Calculated properties

Task: estimate the ωB97M-V/C-PCM//B3LYP-D4 result for the Si(NH2)3-NH2 + H2O reaction in aqueous solution (Si–N cleavage, silicon nitride cluster model) (no further explicit waters, etchant at 1 mol/L, associative path) (remark: this method missed its lab check; the change with temperature is unreliable; ωB97M-V's Si-N barriers are far below those from measured etch rates).
Answer: log₁₀(k_TST/s⁻¹) per bond (pure H₂O, 80 °C) -3.9 and log₁₀(k_TST/s⁻¹) per bond (pure H₂O, 160 °C) -1.5

Q: What does r2SCAN-D4/SMD//B3LYP-D4 give for the aqueous cleavage of the Si-N bond of SiCl(OH)2-NHSiH3 (a cluster model of nitride with leftover Cl) by water (helped by NH3) (3 further explicit waters, etchant at 1 mol/L, associative path) (remark: this method missed its lab check; the change with temperature is unreliable; ωB97M-V's Si-N barriers are far below those from measured etch rates)?
A: The log10 of the Eyring rate constant per bond (s⁻¹) at 80 °C and 1 M etchant is 4.2.

Task: estimate the LC-ωPBE-D3(BJ)/SMD//B3LYP-D4 result for the wet-etch step in which aqueous H2PO4⁻ breaks the Si-N bond of the SiCN cluster model Si(CH3)(NH2)2-NHSiH3 (3 further explicit waters, etchant at 1 mol/L, associative path) (remark: this method missed its lab check; the change with temperature is unreliable; probably overstates the barrier, as another protonated group would leave first; ωB97M-V's Si-N barriers are far below those from measured etch rates).
Answer: log10 of the Eyring rate constant per bond (s⁻¹) at 80 °C and 1 M etchant 6.4 and log10 of the Eyring rate constant per bond (s⁻¹) at 160 °C and 1 M etchant 6.8

Q: What does ωB97M-V/C-PCM//B3LYP-D4 give for HF attack on a SiF3-OSiH3 cluster representing SiO2 with Si–O bond rupture in aqueous medium (1 further explicit water, etchant at 1 mol/L, associative path) (remark: this method missed its lab check; the change with temperature is unreliable)?
A: The log10 of the Eyring rate constant per bond (s⁻¹) at 80 °C and 1 M etchant is -0.6.

Task: estimate the DLPNO-CCSD(T)/CBS//B3LYP-D4 plus ωB97M-V/SMD solvation result for H3O⁺-mediated Si–O bond hydrolysis in Si(OSiH3)(OH)2–OSiH3 (SiO2 cluster model) in aqueous solution (1 further explicit water, etchant at 1 mol/L, associative path) (remark: this method missed its lab check; the change with temperature is unreliable; with so few waters the barrier may be far off).
Answer: log10 of the Eyring rate constant per bond (s⁻¹) at 80 °C and 1 M etchant -0.8 and log10 of the Eyring rate constant per bond (s⁻¹) at 160 °C and 1 M etchant 0.2

Task: estimate the r2SCAN-D4/SMD//B3LYP-D4 result for oxidation of the Ge-Ge bond of cluster-model germanium, GeH2(OH)-GeH3, by H2O2 with added F⁻ in water (3 further explicit waters, etchant at 1 mol/L, its parts already together, one-step oxidation) (remark: this method missed its lab check; the change with temperature is unreliable; ωB97M-V's barriers for Ge and SiGe are far above those from measured etch rates).
Answer: log10 of the reaction rate per bond in 1/s from the Eyring equation at 80 °C with the preassociated etchant complex at 1 M -1.6

Task: estimate the r2SCAN-D4/SMD//B3LYP-D4 result for the aqueous cleavage of the Al-N bond of Al(OH)2(H2O)-NHAl(OH)2(H2O) (a cluster model of AlN) by HCl (3 further explicit waters, etchant at 1 mol/L, its parts already together, direct path with no adduct) (remark: this method missed its lab check; the change with temperature is unreliable; the metal has fewer neighbors than in many solids, so may react far more easily than its film; the metal may hold too few waters; ωB97M-V's barriers on metals are below measured ones; forms with a further bridge, which can be much lower, were left out).
Answer: log10 of the reaction rate per bond in 1/s from the Eyring equation at 80 °C with the preassociated etchant complex at 1 M 4.2

Task: estimate the r2SCAN-D4/SMD//B3LYP-D4 result for the SiH2-Si + H2SO5 reaction (aqueous Si-Si oxidation, Si(100) modeled as an edge of the H-terminated Si10 cage) (3 further explicit waters, etchant at 1 mol/L, its parts already together, one-step oxidation) (remark: this method missed its lab check; the change with temperature is unreliable; another saddle is lower in this method).
Answer: log10 of the reaction rate per bond in 1/s from the Eyring equation at 80 °C with the preassociated etchant complex at 1 M -3.2 and log10 of the reaction rate per bond in 1/s from the Eyring equation at 130 °C with the preassociated etchant complex at 1 M -2.4

Q: What does LC-ωPBE-D3(BJ)/SMD//B3LYP-D4 give for the aqueous cleavage of the Ge-O bond of Ge(OH)3-OSiH3 (a cluster model of SiGe's oxide) by HF2⁻ (1 further explicit water, etchant at 1 mol/L, associative path) (remark: this method missed its lab check; the change with temperature is unreliable; with so few waters the barrier may be far off)?
A: The log10 of the Eyring rate constant per bond (s⁻¹) at 80 °C and 1 M etchant is 6.5.

Task: estimate the PBE0-D3(BJ)/SMD//B3LYP-D4 result for the aqueous oxidation of the Si-Si bond of SiF-Si at a corner of a ten-atom cage cut from silicon and capped with H, as on a (111) face (a cluster model of silicon) by H2SO5 (3 further explicit waters, etchant at 1 mol/L, its parts already together, one-step oxidation) (remark: this method missed its lab check; the change with temperature is unreliable).
Answer: log10 of the reaction rate per bond in 1/s from the Eyring equation at 80 °C with the preassociated etchant complex at 1 M -3.8 and log10 of the reaction rate per bond in 1/s from the Eyring equation at 130 °C with the preassociated etchant complex at 1 M -3.0

Task: estimate the r2SCAN-D4/SMD//B3LYP-D4 result for the aqueous cleavage of the Si-O bond of Si(OH)3-OPO(OH)2 (a cluster model of phosphosilicate glass) by two HF (3 further explicit waters, etchant at 1 mol/L, its parts already together, associative path) (remark: this method missed its lab check; the change with temperature is unreliable).
Answer: log10 of the reaction rate per bond in 1/s from the Eyring equation at 80 °C with the preassociated etchant complex at 1 M 8.5

Task: estimate the PBE0-D3(BJ)/SMD//B3LYP-D4 result for the aqueous oxidation of the Si-Si bond of SiH(OH)2-SiH3 (a cluster model of silicon) by H2SO5 (3 further explicit waters, etchant at 1 mol/L, its parts already together, one-step oxidation) (remark: this method missed its lab check; the change with temperature is unreliable).
Answer: log10 of the reaction rate per bond in 1/s from the Eyring equation at 80 °C with the preassociated etchant complex at 1 M 0.3 and log10 of the reaction rate per bond in 1/s from the Eyring equation at 130 °C with the preassociated etchant complex at 1 M 0.6